First-principles data

We ran RPBE at r²SCAN's lattice on the (P(Si)–P(Si)) defect complex in beta-trisilicon tetranitride (charge -2, C1 symmetry, local vibrational mode: the 3rd highest of 4 found about its light atoms, in a phonon gap) (remark: its lab check passed, but had no case like this; further local modes may be missing) and found that its wave number within the harmonic approximation is 792 cm^-1.
When the band of the antisymmetric C-H stretch of CH3 bonded to N (the lower in wavenumber of 2 such; 3 modes per cell) at the reacting site before the step O-H* + O-Hf(NEtMe)3* → (O)2Hf(NEtMe)2* + HNEtMe (earlier: Hf(NEtMe)4 binds at O-H and loses NEtMe as HNEtMe) on amorphous SiO2 with a surface OH density of 4.1 nm⁻² (cell covering 1.5 square nanometres) is calculated with r²SCAN+rVV10 (remark: such values missed their lab check in r2SCAN+rVV10; one small patch, and a learned potential made the glass), the harmonic vibrational frequency (intensity-weighted average) is 3004 cm^-1, the anharmonic wavenumber estimated from a Morse potential is 2870 cm^-1 and the ν̃_harm with H replaced by ²H is 2225 cm^-1.